Calculated properties

- InGaZnO4 in a low-density amorphous state at 4.75 g/cm³, O atom (bonded to 3 In; 3.12 Å from the defect) at an O vacancy holding two H (charge 0; as two H on metals; the missing O was bonded to 2 In, 1 Ga and 1 Zn; nearest metals Zn at 2.0 Å, Ga at 2.4 Å, In at 2.5 Å, In at 2.5 Å and Ga at 3.3 Å): r2SCAN meta-GGA (remark: such values missed their lab check; a learned potential made the glass) nuclear quadrupole coupling constant C_Q of ¹⁷O 5.10 MHz, electric field gradient asymmetry parameter 0.54
- non-crystalline In–Ga–Zn oxide with [In]:[Ga]:[Zn] = 5:1:6, O atom (bonded to 1 In and 3 Zn; 3.32 Å from the defect) at an O vacancy (charge 0; the missing O was bonded to 1 In, 1 Ga and 1 Zn; nearest metals Ga at 1.5 Å, Zn at 1.7 Å, In at 2.4 Å, Zn at 3.2 Å and In at 3.7 Å): HSE06 on r²SCAN geometries (remark: such values missed their lab check; a learned potential made the glass) nuclear quadrupole coupling constant C_Q of ¹⁷O 1.38 MHz
- In-Ga-O in the amorphous phase (In:Ga at. ratio 3:1), O atom (bonded to 3 In at 2.07 to 2.14 Å), pristine, quenched model 3: r2SCAN meta-GGA (remark: such values missed their lab check; a learned potential made the glass) nuclear quadrupole coupling constant C_Q of ¹⁷O 4.20 MHz, electric field gradient asymmetry parameter 0.45
- non-crystalline In–Ga–Zn oxide with [In]:[Ga]:[Zn] = 1:3:2, O atom (bonded to 3 Ga and 1 Zn; to 3 Ga without the defect; 3.33 Å from the defect) at an O vacancy (charge +2; the missing O was bonded to 1 In, 1 Ga and 1 Zn; nearest metals Zn at 1.7 Å, Ga at 2.0 Å, In at 2.3 Å, Ga at 2.6 Å and Ga at 2.8 Å): r2SCAN meta-GGA (remark: such values missed their lab check; a learned potential made the glass; the sign means little, as η is near 1) nuclear quadrupole coupling constant C_Q of ¹⁷O 3.10 MHz, electric field gradient asymmetry parameter 0.94
- amorphous In-Ga-Zn oxide (In:Ga:Zn = 5:1:3), O atom (bonded to 3 In; 2.94 Å from the defect) at an O vacancy holding one H (charge +1; as H on metal; the missing O was bonded to 2 In and 2 Zn; nearest metals Zn at 1.7 Å, In at 2.5 Å, In at 2.7 Å, Zn at 2.8 Å and Ga at 3.1 Å): HSE06 on r²SCAN geometries (remark: such values missed their lab check; a learned potential made the glass; includes a lasting rearrangement of the glass) nuclear quadrupole coupling constant C_Q of ¹⁷O 4.43 MHz
- non-crystalline In–Ga–Zn oxide with [In]:[Ga]:[Zn] = 1:4:1, O atom (bonded to 1 In and 3 Ga at 1.87 to 2.62 Å), pristine, quenched model 2: r2SCAN meta-GGA (remark: such values missed their lab check; a learned potential made the glass) nuclear quadrupole coupling constant C_Q of ¹⁷O 4.25 MHz, electric field gradient asymmetry parameter 0.32
- non-crystalline In–Ga–Zn oxide with [In]:[Ga]:[Zn] = 4:2:3, O atom (bonded to 2 In and 2 Zn; 3.02 Å from the defect) at an O vacancy (charge 0; the missing O was bonded to 4 In; nearest metals In at 2.2 Å, In at 2.2 Å, In at 2.4 Å, In at 2.4 Å and In at 3.1 Å): LAK on r²SCAN geometries (remark: such values missed their lab check; a learned potential made the glass) nuclear quadrupole coupling constant C_Q of ¹⁷O 3.94 MHz
- non-crystalline In–Ga–Zn oxide with [In]:[Ga]:[Zn] = 1:1:4, O atom (bonded to 4 Zn; 3.27 Å from the defect) at interstitial H (charge -1; as a hydroxyl; nearest metals Zn at 2.2 Å, Zn at 2.3 Å, In at 2.5 Å, Zn at 2.7 Å and Zn at 2.9 Å): HSE06 on r²SCAN geometries (remark: such values missed their lab check; a learned potential made the glass; metals trap two of the electrons, and in HSE06 such forms are almost never as stable as charge +1; includes a lasting rearrangement of the glass) nuclear quadrupole coupling constant C_Q of ¹⁷O -1.42 MHz